First-principles data

Si substituting for Mo at the (211) twin boundary in C11b MoSi2, a single antisite in a boundary cell of area 0.85 nm² by DFT (PBEsol) (remark: not checked against measurements; the antisite atom relaxes over 1 Å off that site) -> segregation energy from a substitutional site in bulk MoSi2 (negative if bound) (most stable site) -2.39 eV